Within DFT-LDA, tetragonal CoMn₃ in P4/nmm, tetragonal (remark: doubtful) is found to have a maximum spin magnetic moment on a single atom of 0.000 Bohr magnetons.